DFT results

Formula; Symmetry; Theory; Result
C16H26N2S2; P-1; r2SCAN+rVV10; "mean C Bader volume 9.0 Å³; mean H Bader volume 7.0 Å³; mean N Bader volume 11.2 Å³; mean S Bader volume 26.7 Å³"
triclinic C₁₉H₁₄ClCuN₃O; P1̄; r2SCAN+rVV10; "mean N Bader volume 13.0 Å³; mean H Bader volume 6.5 Å³; mean Cu Bader volume 11.0 Å³; mean C Bader volume 10.8 Å³; mean O Bader volume 15.1 Å³; mean Cl Bader volume 31.9 Å³"
trigonal Ru₂ZnSr₃O₉; P3̄m1; r²SCAN; "mean Sr Bader volume 15.9 Å³; mean Zn Bader volume 7.8 Å³; mean Ru Bader volume 9.4 Å³; mean O Bader volume 12.2 Å³"
cubic SnFe₆La₁₂; Im3̄; r²SCAN; "mean La Bader volume 29.2 Å³; mean Fe Bader volume 24.5 Å³; mean Sn Bader volume 47.6 Å³"
rhombohedral U₄CeCN₄; R3̄m; r²SCAN; "mean Ce Bader volume 18.3 Å³; mean U Bader volume 17.9 Å³; mean C Bader volume 13.3 Å³; mean N Bader volume 12.3 Å³"
Sr4Ca3Ag2; C2/m; r²SCAN; "mean Sr Bader volume 35.7 Å³; mean Ca Bader volume 37.7 Å³; mean Ag Bader volume 58.7 Å³"
tetragonal SnAlRu₂; P4/mmm; r²SCAN; "mean Ru Bader volume 19.5 Å³; mean Al Bader volume 5.6 Å³; mean Sn Bader volume 14.4 Å³"
SrMgPd; P4/nmm; r²SCAN; "mean Sr Bader volume 22.7 Å³; mean Mg Bader volume 8.1 Å³; mean Pd Bader volume 46.0 Å³"
hexagonal Sr₃CoC₃N₃; P6₃/m; r²SCAN; "mean Sr Bader volume 19.1 Å³; mean Co Bader volume 20.3 Å³; mean C Bader volume 11.6 Å³; mean N Bader volume 20.2 Å³"
orthorhombic InAg₈Mg₂; Imm2; r²SCAN; "mean Mg Bader volume 6.6 Å³; mean Ag Bader volume 21.2 Å³; mean In Bader volume 19.9 Å³"
monoclinic C₃₄H₂₈N₄; C2/m; r2SCAN+rVV10; "mean C Bader volume 9.7 Å³; mean H Bader volume 6.9 Å³; mean N Bader volume 22.1 Å³"
rhombohedral ZnNi₃Ti₄; R3̄m; r²SCAN; "mean Ti Bader volume 10.6 Å³; mean Ni Bader volume 17.6 Å³; mean Zn Bader volume 15.8 Å³"
monoclinic Zn₂Pt₂Pd₃; C2/m; r²SCAN; "mean Pd Bader volume 15.1 Å³; mean Pt Bader volume 17.9 Å³; mean Zn Bader volume 10.5 Å³"
K2CuHgF6; I4/m; r2SCAN+U; "mean K Bader volume 19.2 Å³; mean Cu Bader volume 8.9 Å³; mean Hg Bader volume 17.9 Å³; mean F Bader volume 14.7 Å³"
HgCd3S4; P-43m; r2SCAN+rVV10; "mean Hg Bader volume 25.2 Å³; mean Cd Bader volume 20.5 Å³; mean S Bader volume 28.7 Å³"
C15b Ni₄MgPr; -; r²SCAN; "mean Pr Bader volume 18.7 Å³; mean Mg Bader volume 6.2 Å³; mean Ni Bader volume 15.8 Å³"